{"formula": "Sc2Rh2Zn", "sg": "Immm", "xc": "r2SCAN+rVV10", "density of states within about 0.2 eV of the Fermi level [states/eV per atom]": 0.499}